DFT results

antipolar orthorhombic (Pbca) ZrO2 with Y on 3.12% of the cation sites and Nb on 3.12% of the cation sites, stress-free, one quasi-random Zr30YNbO64 cell / DFT-LDA (remark: not checked against measurements) / energy relative to the polar Pca21 phase: -13.7 meV per formula unit
antipolar orthorhombic (Pbca) HfO2 with Co on 3.12% of the cation sites and compensating vacancies on 1.56% of the O sites, stress-free, one quasi-random Hf31CoO63 cell / DFT (PBEsol) (remark: not checked against measurements) / energy relative to the polar Pca21 phase: -13.5 meV per formula unit